formula; symmetry; functional; calculated electronic band gap [eV]
LiRaSb; P6_3/mmc, No. 194; hybrid DFT (HSE06); 1.37